Computed values

Within PBEsol, rhombohedral AgBa2TlI6 in R3 is found to have a lowest Γ-point phonon frequency excluding acoustic modes (imaginary reported as negative) of 26.77 1/cm, an ε∞ (isotropic average) of 4.567, a direction-averaged n(0) of 2.137 and a Δn (ne − no) of 0.002.

kesterite Cu2ZnSnSe4 (+1% (100) biaxial strain, out-of-plane dimension fixed) was studied in r2SCAN, where its lowest Γ-point phonon frequency excluding acoustic modes (imaginary reported as negative) equals 62.58 1/cm.